DFT results

Task: estimate the rev-vdW-DF2 result for an ordered monolayer of the alkyne C10H18 (R-C≡CH → RCC* + ½ H2, R = octyl) on adsorbate-free Cu(111) surface (4.55 molecules per nm², 1 per cell) (remark: this kind of calculation missed its lab check; such changes were mostly too negative).
Answer: change in work function on coating -1.98 eV

Q: What does r2SCAN+rVV10 on rev-vdW-DF2 geometries give for an ordered monolayer of the phosphonic acid C4H11O3P (R-PO(OH)2 → RPO3* + H2, R = butyl) on bare W(110) (4.72 molecules per nm², 1 per cell) (remark: this kind of calculation missed its lab check; such changes were mostly too negative)?
A: The change in work function on coating is -1.76 eV.

Task: estimate the BEEF-vdW on rev-vdW-DF2 geometries result for an ordered monolayer of the alcohol C18H38O (R-OH → RO* + H*, R = octadecyl, H* on a surface anion) on alpha-phase Al₂O₃ with a clean exposed (0001) plane (5.11 molecules per nm², 1 per cell) (remark: this kind of calculation missed its lab check; such changes were mostly too negative).
Answer: change in work function on coating (the step in the vacuum level, with no band bending) 1.05 eV

Task: estimate the BEEF-vdW on rev-vdW-DF2 geometries result for an ordered monolayer of the carboxylic acid C3H6O2 (R-COOH → RCOO* + H*, R = ethyl, H* on a surface anion) on bare (1̄11) surface of the monoclinic polymorph of HfO₂ (2.29 molecules per nm², 1 per cell) (remark: this kind of calculation missed its lab check; such changes were mostly too negative).
Answer: change in work function on coating (the step in the vacuum level, with no band bending) -1.33 eV